Calculated properties

| crystal | space group | system | method | remark | defect formation enthalpy ΔH_f [eV] |
|---|---|---|---|---|---|
| ZrHf₄S₉Se | P3m1 | point defect S_Hf⁰ (site 2 of 4), 45-atom cell, from the pure elements | r2SCAN+D3(BJ)-ATM+SOC | doubtful: it includes the strain energy of another functional's geometry | 6.1 |
| SrPdF6 | R-3 | neutral H interstitial, 32-atom cell, from the pure elements | SevenNet-0 (machine-learned potential) | - | -1.4 |
| AlCrZnS₄ | Imma | point defect Cr_Al⁰, 28-atom cell, from the pure elements | r2SCAN+rVV10 | - | 0.5 |
| SrHfO₃ (strontium hafnate) | R-3c | point defect V_Sr⁰, 30-atom cell, from the pure elements | PBEsol | doubtful: the cell's symmetry or starting geometry may have kept it from a lower structure | 9.1 |
| Ga₄ZnMg₃ | P-1 | point defect V_Zn⁰, 32-atom cell, from the pure elements | PBEsol | - | 0.4 |
| Ti₃ZrTe₈ | - | point defect V_Ti⁰ in a sheet, 36-atom cell, from the pure elements | r2SCAN+rVV10 | doubtful | 4.3 |
| Hf3TaSe8 | P-3m1 | neutral O interstitial, 36-atom cell, from the pure elements | HSE06+D3(BJ) | doubtful: it includes the strain energy of another functional's geometry | -1.5 |
| ZnCuHf | P-6m2 | point defect Zn_Cu⁰, 36-atom cell, from the pure elements | HSE06 | doubtful: it includes the strain energy of another functional's geometry | -0.2 |